W2Nb2SeS3Te4 (P3m1) was studied in r2SCAN+rVV10+SOC (remark: doubtful: it includes the strain energy of another functional's geometry), where its formation energy referenced to the P3m1 phases of WNbS2Te2 and WNbSe2Te2 equals 6.853 meV atom⁻¹. W2Nb2Se3STe4 (P3m1) was studied in optB88-vdW (remark: doubtful: it includes the strain energy of another functional's geometry), where its formation energy referenced to the P3m1 phases of WNbS2Te2 and WNbSe2Te2 equals 6.350 meV atom⁻¹. Within rVV10, WNbSeSTe2 (P3m1) (remark: doubtful: the cell and its end members may not have kept one structure) is found to have a formation energy referenced to the P3m1 phases of WNbS2Te2 and WNbSe2Te2 of 12.85 meV atom⁻¹.